Bi₃SbTe₆ in R3̄m, ruthenium interstitial (Ruᵢ), an ordered alloy
functional: r2SCAN+rVV10 with HSE06 band edges
remark: a lower state may be missing; spin-orbit coupling matters here, and is left out; less sure for a partly filled d or f shell; a charge may not be stable; this method missed its lab check
(+2/+1) level relative to the valence band maximum: 0.35 eV
(+2/+1) level's depth below the conduction band minimum: 0.34 eV

ordered Hf₀.₅Zr₀.₅O₂ in P2₁, hafnium-site palladium (PdHf), an ordered alloy
functional: G0W0@r2SCAN + r2SCAN relaxation energies
remark: less sure for a partly filled d or f shell; the host's gap may be too narrow; not converged with the cell's size; not checked against measurements
(+1/0) level relative to the valence band maximum: 0.64 eV
(0/-1) level relative to the valence band maximum: 2.07 eV
(-1/-2) level relative to the valence band maximum: 2.91 eV
(-2/-3) level relative to the valence band maximum: 3.89 eV
(-3/-4) level relative to the valence band maximum: 4.27 eV

AlN, aluminum-site palladium (PdAl), net spin 1 μB at charge +2 and 2 μB at charge +1
functional: HSE06
(+2/+1) level relative to the valence band maximum: 0.20 eV
(+2/+1) level's depth below the conduction band minimum: 5.39 eV

InAl3As4 in P-43m, interstitial O, an ordered alloy
functional: DD-RSH-CAM
remark: a lower state may be missing; a charge may not be stable; this method missed its lab check
(+2/0) level relative to the valence band maximum: 0.03 eV
(+2/0) level's depth below the conduction band minimum: 2.22 eV

corundum (Al₂O₃), complex formed by aluminum-site carbon and aluminum-site silicon (CAl–SiAl), in its lowest form at each charge
functional: HSE06
remark: not checked against measurements
(+2/+1) level relative to the valence band maximum: 4.37 eV
pressure coefficient of ε(+2/+1) − EV: -18 meV/GPa
shift per unit pressure of the (+2/+1) trap depth measured from the conduction band edge, EC − ET: 69 meV/GPa

bixbyite Y₂O₃, complex formed by oxygen-site nitrogen and yttrium-site silicon (NO–SiY), in its lowest form at each charge
functional: r2SCAN
remark: not checked against measurements
(+1/0) level relative to the valence band maximum: 1.61 eV
pressure coefficient of ε(+1/0) − EV: -11 meV/GPa
shift per unit pressure of the (+1/0) trap depth measured from the conduction band edge, EC − ET: 38 meV/GPa

cubic SrTiO₃, platinum interstitial (Ptᵢ)
functional: G0W0@r2SCAN + r2SCAN relaxation energies
remark: a lower state may be missing; spin-orbit coupling matters here, and is left out; less sure for a partly filled d or f shell; a charge may not be stable; the host's gap is unsure; not converged with the cell's size; not checked against measurements
(+3/+2) level relative to the valence band maximum: 0.17 eV

GaN, complex formed by nitrogen-site oxygen and the hydrogen interstitial (O(N)–Hᵢ), net spin 0 μB at charge +2 and 1 μB at charge +1, in a metastable form at charge +2
functional: HISS
remark: one charge is never the lowest (negative U); the pair isn't bound at some charges; this method missed its lab check
(+2/+1) level relative to the valence band maximum: 3.38 eV
(+2/+1) level's depth below the conduction band minimum: 0.68 eV

beta-Si₃N₄, complex formed by silicon-site carbon and silicon-site titanium (CSi–TiSi), net spin 1 μB at charge -1 and 0 μB at charge -2, in a metastable form at charge -2
functional: DD-r2SCAN
remark: it has rearranged away from the named sites
(-1/-2) level relative to the valence band maximum: 5.12 eV
(-1/-2) level's depth below the conduction band minimum: 1.83 eV

galena (PbS), magnesium interstitial (Mgᵢ)
functional: r2SCAN+rVV10 with HSE06 band edges + a hydrogenic model with r2SCAN's band mass
remark: a lower state may be missing; spin-orbit coupling matters here, and is left out; this method missed its lab check
(+2/+1) level relative to the valence band maximum: 0.80 eV
(+2/+1) level's depth below the conduction band minimum: 0.00 eV
(+1/0) level relative to the valence band maximum: 0.80 eV
(+1/0) level's depth below the conduction band minimum: 0.00 eV

bixbyite In₂O₃ in Ia3̄, complex formed by indium-site gallium and an indium vacancy (GaIn–VIn), on the In site with 6 O neighbours at a mean 2.18 Å and the In site with 6 O neighbours at a mean 2.19 Å, net spin 1 μB at charge -2 and 0 μB at charge -3, in a metastable form at charge -2
functional: HSE06
remark: one charge is never the lowest (negative U)
(-2/-3) level relative to the valence band maximum: 1.71 eV
(-2/-3) level's depth below the conduction band minimum: 0.89 eV

wurtzite CdS in P63mc, Ir on Cd's site
functional: DD-RSH-CAM
remark: spin-orbit coupling matters here, and is left out; less sure for a partly filled d or f shell
(+2/+1) level relative to the valence band maximum: 0.62 eV
(+2/+1) level's depth below the conduction band minimum: 2.19 eV
(+1/0) level relative to the valence band maximum: 1.12 eV
(+1/0) level's depth below the conduction band minimum: 1.69 eV

anatase TiO₂, titanium-site erbium (ErTi)
functional: DD-RSH-CAM
remark: a charge may not be stable; this method missed its lab check; 4f levels left out
(+1/0) level relative to the valence band maximum: 1.63 eV
(+1/0) level's depth below the conduction band minimum: 3.03 eV

A-type La₂O₃, complex formed by oxygen-site fluorine and lanthanum-site zirconium (FO–ZrLa), in its lowest form at each charge
functional: HSE06
remark: not checked against measurements
(+1/0) level relative to the valence band maximum: 4.68 eV
pressure coefficient of ε(+1/0) − EV: 10 meV/GPa
shift per unit pressure of the (+1/0) trap depth measured from the conduction band edge, EC − ET: -5 meV/GPa

quartz-type GeO₂, oxygen-site nitrogen (NO), net spin 2 μB at charge +1 and 1 μB at charge 0
functional: HSE06
remark: the same atoms are lower as another defect
(+1/0) level relative to the valence band maximum: 1.44 eV
(+1/0) level's depth below the conduction band minimum: 4.14 eV

Cu₂O in Pn3̄m, complex formed by copper-site zinc and an oxygen vacancy (ZnCu–VO), in its lowest form at each charge
functional: DD-r2SCAN
remark: not checked against measurements
(0/-1) level relative to the valence band maximum: 1.71 eV
pressure coefficient of ε(0/-1) − EV: 9 meV/GPa
shift per unit pressure of the (0/-1) trap depth measured from the conduction band edge, EC − ET: 12 meV/GPa